ZrInBi [P4/nmm] | r²SCAN+rVV10 | unscreened plasma energy of free electrons: 4.06 eV | least unscreened plasma energy over polarisations: 3.35 eV | lowest plasmon: 13.75 eV | plasmonic quality −ε1/ε2 at 633 nm: 0.06 | sunlight absorbed by an opaque piece: 39 % | daylight through a 10 nm film: 15 %
ZrPdCu2 [Pmmn, #59] | r²SCAN | permittivity at 633 nm (ε1): 5.0 | permittivity at 633 nm (ε2): 18
InAlSn [F-43m, #216] | r²SCAN | nearest neighbours (Al–Sn): 2.93 Å | nearest neighbours (In–Al): 2.93 Å
Rb2Co3F8 [C2/m] | r²SCAN+U | magnetisation: 0.49 T
V6PdAs [Pm-3, #200] | r²SCAN | shear modulus: 95.0 GPa | Young's modulus: 246 GPa | Poisson ratio: 0.30 | density: 7.51 g/cm³ | hydrostatic bulk modulus: 203 GPa | universal anisotropy index: 0.13
Ti2Pt9Ge [P4/mmm] | r²SCAN | resistivity times mean free path along worst axis: 47.0 ×10⁻¹⁶ Ω m²
MgCuZn11 [C2/m, #12] | r²SCAN | bulk modulus: 88 GPa
SrCuSn [P-6m2, #187] | r²SCAN | mean Bader charge (Sr): 1.39 e | mean Bader charge (Cu): -0.52 e | mean Bader charge (Sn): -0.87 e
cesium vanadium trioxide (CsVO3) [Pbcm, #57] | r²SCAN | mean Bader basin volume (Cs): 34.2 Å³ | mean Bader basin volume (V): 7.9 Å³ | mean Bader basin volume (O): 18.4 Å³
Ag3TiTe4 [P-43m] | r²SCAN+rVV10 | volume: 32 Å³/atom
FeAu2ScO6 [C2/c, #15] | HSE06 | calculated band gap: 2.1 eV
C12H14IN6O2S [P-1] | r²SCAN+rVV10 | quadrupole coupling size (I): 71.7 MHz | highest NQR line (I): 19.3 MHz
BaYF5 [C2/c, #15] | r²SCAN | elastic constant (C44): 31.1 GPa | elastic constant (C55): 54.9 GPa | elastic constant (C66): 24.0 GPa | elastic constant (C15): 4.1 GPa | elastic constant (C25): 13.3 GPa | elastic constant (C35): 4.9 GPa
PbCrSn2Cl8 [P-1, #2] | r²SCAN+U+rVV10 | volume: 28 Å³/atom
Ag2Ga13 [R-3m, #166] | r²SCAN | field gradient Vzz (Ag): -2.35 ×10²¹ V/m² | field gradient's asymmetry (Ag): 0.00
NiRhNbO6 [P42nm, #102] | r²SCAN+U | distance to the next valence band of its spin: 0.05 eV
YSc3Al4 [Pmma] | r²SCAN | plasma frequency: 2.83 eV | rms Fermi velocity: 3.35 ×10⁵ m/s | resistivity times mean free path: 22.4 ×10⁻¹⁶ Ω m² | lowest plasma frequency: 2.69 eV | highest plasma frequency: 3.06 eV | resistivity times mean free path along best axis: 20.7 ×10⁻¹⁶ Ω m²
ZnSnBr4 [C2/c] | r²SCAN+rVV10 | nearest neighbours (Zn–Br): 2.40 Å | nearest neighbours (Sn–Br): 2.77 Å
LiYCr2O8 [I-4m2] | r²SCAN | electron effective mass: 1.30 m_e
Y2Pt4In3Ge [P-4m2] | r²SCAN (remark: metallic, and in good metals electrons carry most of the heat) | bulk over shear modulus: 3.74 | longitudinal sound speed: 3.83 km/s | transverse sound speed: 1.70 km/s | mean sound speed: 1.92 km/s | Debye temperature: 208 K | minimum lattice thermal conductivity: 0.53 W/(m K)
LaNiBN [P4/nmm] | r²SCAN | shear modulus: 61.1 GPa | Young's modulus: 162 GPa | Poisson ratio: 0.33 | density: 7.12 g/cm³ | hydrostatic bulk modulus: 158 GPa | universal anisotropy index: 0.93
FrBi(SO4)2 [R-3, #148] | r²SCAN shifted to the HSE06 gap + spin-orbit coupling | onset of direct absorption at 1 per μm: 4.67 eV | calculated onset above band gap: 0.01 eV | onset of direct absorption at 10 per μm: 4.67 eV | direct absorption at 589 nm: 0.00 per μm | efficiency of an ideal solar cell 0.5 μm thick by direct absorption: 0.0 %
NiCoPuO6 [P-31c, #163] | r²SCAN+U | electron mass (in the ab plane): 9.7 m_e | electron mass (along c): 10 m_e
Cs4Ca3H10 [I4/mmm, #139] | r²SCAN shifted to the HSE06 gap | refractive index at long wavelengths: 1.74 | electronic permittivity: 3.02 | refractive index at 589 nm: 1.78 | birefringence at long wavelengths: 0.000 | birefringence at 589 nm: 0.001 | Abbe number: 22
Sr2Pt5Ag5 [Pmmm, #47] | r²SCAN | states at Fermi level with spin-orbit coupling: 0.34 per eV per atom
LaYAgAu [Amm2] | r²SCAN | interband ε2 (0.5 eV): 94 | interband ε2 (0.75 eV): 53 | interband ε2 (1 eV): 34 | interband ε2 (1.25 eV): 28 | interband ε2 (1.5 eV): 21 | interband ε2 (2 eV): 11
Na4PbGe2S6 [C2] | r²SCAN shifted to the HSE06 gap | refractive index at 589 nm (perpendicular to the ab plane): 2.40 | refractive index at 589 nm (along b): 2.46 | refractive index at 589 nm (along a): 2.46
La2OsAgC [P4/mmm, #123] | r²SCAN | colour CIELAB (L*): 77 | colour CIELAB (a*): 6 | colour CIELAB (b*): 7 | colour CIELAB (C*): 9
K2NaI3 [Immm] | r²SCAN+rVV10 shifted to the HSE06 gap | refractive index at 589 nm (along a): 1.80 | refractive index at 589 nm (along b): 1.80 | refractive index at 589 nm (along c): 1.81
Mg2ZrIr [F-43m] | r²SCAN | magnetic moment: 0.1 μB/atom
SrRhAl5 [P4/mmm, #123] | r²SCAN | states at the Fermi level per eV per atom of its element (Sr 4d): 0.38 | states at the Fermi level per eV per atom of its element (Rh 4d): 0.24 | states at the Fermi level per eV per atom of its element (Al 3p): 0.23
ScF3 [P6/mmm] | r²SCAN | distance to the next valence band: 0.00 eV